DFT results

Calculations on W5Co (Cmmm, #65) ([100] axis strained by -2.25%, remaining dimensions unchanged) with HSE06 (remark: doubtful) yield a strain energy per atom of 13.13 meV per atom and a σ (uniaxial, tension positive) of -12.41 GPa.

With optB86b-vdW, we obtain for C2H3N5O2 (P212121, #19) a computed bandgap energy of 3.48 eV.

With PBEsol, we obtain for La2Fe17 (R-3m, #166) (under biaxial strain of +2% in the (0001) plane) a net magnetization of 1.72 μ_B/atom.

With AM05, we obtain for MgHf2B6 (P6/mmm, #191) a computed bandgap energy of 0.00 eV.

Calculations on Zn3SiS2F6 (P-3m1, #164) with LDA yield a computed Eg^dir of 3.328 eV.

Calculations on RbLaSe2 (R-3m, #166) with SCAN yield a hole effective mass (harmonic mean over directions) of 0.666 m0.

With r2SCAN, we obtain for NbTaInC (P-3m1, #164) a second-order elastic constant C33 of 296.8 GPa, a second-order elastic constant C44 of 116.9 GPa, a ν_VRH of 0.248, a longitudinal wave speed cL in a polycrystal of 5.482 km/s, an aggregate shear-wave velocity VS of 3.175 km/s and a Debye temperature ΘD from the average sound velocity of 419.2 K.

With PBEsol, we obtain for La2AlLuO6 (Pm, #6) a volume per atom of 16.3 Å^3/atom.

With vdW-DF-cx, we obtain for Pd4Cd3Al (I4/mmm, #139) a formation energy per atom of -0.51 eV per atom.

With mBEEF, we obtain for Mn2CoGe (F-43m, #216) (P = 8 GPa) (remark: doubtful: the run may have ended in a false, metastable or unconverged electronic or spin state) a density of states within about 0.2 eV of the Fermi energy of 1.158 states/eV per atom, a ⟨vF⟩ of 2.437 10⁵ m/s, a spin polarization near the Fermi level of -60.08 % and a maximum local spin moment of 3.194 μ_B.

Calculations on CaMgSb (I4/mmm, #139) (-1% uniaxial strain parallel to [001]) with r2SCAN+rVV10 yield a density of states within about 0.2 eV of the Fermi energy of 0.211 states/eV per atom.

Calculations on Cs2TaBr6 (P-3m1, #164) with LDA yield a volume per atom of 30.2 Å^3/atom.

Calculations on BaSn6 (Cmcm, #63) with HSEsol yield a computed bandgap energy of 0.00 eV.

With PBEsol, we obtain for MgPbSnTe3 (P3m1, #156) (-1.5% uniaxial strain parallel to [0001]) (remark: doubtful: the gap is so narrow that the bands may be crossed or inverted) a computed Eg^dir of 0.420 eV.

With LAK, we obtain for NaRuFeP2 (F222, #22) (F222-type ordering) (remark: doubtful: it includes the strain energy of another functional's geometry) a relative energy vs. I-4m2 ordering of -11.07 meV per atom.

Calculations on Mg2InSbO6 (R3, #146) (-2% uniaxial strain parallel to [0001]) with PET-OMAD-S (machine-learned potential) yield a volume per atom of 11.2 Å^3/atom.